Calculated properties

Ni [Fm$\bar{3}$m], interstitial iodine diffusion, ferromagnetic state, relaxed minimum in which I takes over a Ni lattice site and expels that Ni atom by r2SCAN on rescaled RPBE geometries (remark: not checked against measurements; the lowest interstitial has a host atom off its site, which may take a high barrier to reach; in the undisturbed crystal it would dissolve less, bind to vacancies more strongly and perhaps move faster; the small cell strains the interstitial, raising its energy; the small cell strains the saddle, raising its energy; this functional tends to overestimate metals' moments) -> migration energy for three-dimensional diffusion excluding zero-point energy 0.92 eV, activation energy for three-dimensional migration including RPBE zero-point energy 0.92 eV